Computed values

Calculations on ordered In0.5Ga0.5P0.5As0.5 (P3m1, trigonal) ((0001) in-plane biaxial strain of -0.8%) with HSE03 yield a theoretical direct gap E_g,dir of 0.528 eV.